Simulation summary

CdPbTe2 (R-3m), point defect Bi_Te, site fraction 1/14 | DFT (PBE) | ΔE_sub 1.30 eV
Al4PAsSb2 (R3m), point defect Ge_P, site fraction 1/4 | PET-OMat-S (machine-learned potential) | ΔE_sub 1.26 eV
cubic spinel trigermanium tetranitride, point defect Se_N, site fraction 1/16 | DFT (PBEsol) (remark: doubtful) | ΔE_sub 3.80 eV
Ge5Si3 (R3m), point defect Al_Si (site 1 of 3), site fraction 1/12 | PET-MAD-S 1.6 (machine-learned potential) | ΔE_sub 0.08 eV